At the HSE06 on r²SCAN geometries level, an In atom (bonded to 4 O and 1 H; to 4 O without the defect; 2.28 Å from the defect) at interstitial H (charge -1; as H on metal; nearest metals Ga at 1.6 Å, In at 2.3 Å, Zn at 2.7 Å, Ga at 3.0 Å and Ga at 3.0 Å) in low-density amorphous InGaZnO4 (4.75 g/cm³) (remark: such values missed their lab check, which had only other elements; a learned potential made the glass; usually not the lowest form at this charge; includes a lasting rearrangement of the glass) shows a QCC C_Q for In-115 of 272 MHz.

At the LAK on r²SCAN geometries level, an In atom (bonded to 6 O; 3.87 Å from the defect) at an O vacancy holding one H (charge -1; as H on metal; the missing O was bonded to 3 In and 1 Zn; nearest metals In at 1.7 Å, In at 2.0 Å, In at 2.3 Å, In at 3.5 Å and In at 3.9 Å) in amorphous mixed oxide of indium, gallium and zinc in the atomic proportions 10:1:1 (remark: such values missed their lab check, which had only other elements; a learned potential made the glass; it may ionize in a larger cell; metals trap two of the electrons, and in HSE06 such forms are almost never as stable as charge +1) shows a QCC C_Q for In-115 of -229 MHz.

According to LAK on r²SCAN geometries, an In atom (bonded to 6 O at 2.09 to 2.54 Å) in amorphous mixed oxide of indium, gallium and zinc in the atomic proportions 3:1:1 (undefected host, quenched structure no. 3) (remark: such values missed their lab check, which had only other elements; a learned potential made the glass) has a QCC C_Q for In-115 of -224 MHz.

At the HSE06 on r²SCAN geometries level, an In atom (bonded to 5 O; 3.54 Å from the defect) at an O vacancy holding two H (charge 0; as two H on metals; the missing O was bonded to 4 In; nearest metals In at 1.9 Å, In at 2.4 Å, In at 2.6 Å, In at 3.5 Å and In at 3.6 Å) in amorphous mixed oxide of indium, gallium and zinc in the atomic proportions 2:1:1 (remark: such values missed their lab check, which had only other elements; a learned potential made the glass; includes a lasting rearrangement of the glass) shows a QCC C_Q for In-115 of -257 MHz.

According to r2SCAN, an In atom (bonded to 5 O; to 6 O without the defect; 2.46 Å from the defect) at an O vacancy holding one H (charge +1; as H on metal; the missing O was bonded to 3 In and 1 Zn; nearest metals Zn at 1.7 Å, In at 2.2 Å, In at 2.5 Å, In at 2.6 Å and In at 3.4 Å) in amorphous mixed oxide of indium, gallium and zinc in the atomic proportions 3:1:2 (remark: such values missed their lab check, which had only other elements; a learned potential made the glass; includes a lasting rearrangement of the glass) has a QCC C_Q for In-115 of 197 MHz and an asymmetry parameter of the nuclear quadrupole interaction of 0.65.

At the HSE06 on r²SCAN geometries level, an In atom (bonded to 6 O; 2.87 Å from the defect) at an O vacancy holding two H (charge 0; as two H on metals; the missing O was bonded to 4 In; nearest metals In at 2.0 Å, In at 2.2 Å, In at 2.3 Å, In at 2.6 Å and In at 3.7 Å) in In2O3 in the amorphous state (remark: such values missed their lab check, which had only other elements; a learned potential made the glass) shows a QCC C_Q for In-115 of 162 MHz.

According to HSE06 on r²SCAN geometries, an In atom (neighbours O at 2.04, 2.10, 2.11 and 2.34 Å; H at 1.87 Å; nearest metal In at 3.36 Å; 1.87 Å from the defect) at interstitial H (charge -1; as H on metal; nearest metals In at 1.9 Å, In at 2.0 Å, In at 2.7 Å, In at 2.9 Å and In at 3.4 Å) in amorphous In-Zn oxide (In:Zn = 5:1) (remark: such values missed their lab check, which had only other elements; a learned potential made the glass; usually not the lowest form at this charge; includes a lasting rearrangement of the glass) has a QCC C_Q for In-115 of 82 MHz and an asymmetry parameter of the nuclear quadrupole interaction of 0.43.

According to LAK on r²SCAN geometries, an In atom (bonded to 5 O at 2.03 to 2.40 Å) in amorphous In-Zn oxide (In:Zn = 1:1) (defect-free, quenched sample 2) (remark: such values missed their lab check, which had only other elements; a learned potential made the glass) has a QCC C_Q for In-115 of 229 MHz.